{"formula": "Cu2InAlS4", "sg": "I-4, tetragonal", "xc": "r2SCAN shifted to the HSE06 gap", "calculated onset above band gap [eV]": 0.05, "onset of direct absorption at 10 per μm [eV]": 3.13, "direct absorption at 589 nm [per μm]": 0.72, "efficiency of an ideal solar cell 0.5 μm thick by direct absorption [%]": 19.6}
{"formula": "Na2BiCuF8", "sg": "P-1, triclinic", "xc": "r2SCAN shifted to the HSE06 gap", "calculated onset above band gap [eV]": 0.18, "onset of direct absorption at 10 per μm [eV]": 1.52, "direct absorption at 589 nm [per μm]": 6.4, "efficiency of an ideal solar cell 0.5 μm thick by direct absorption [%]": 21.2}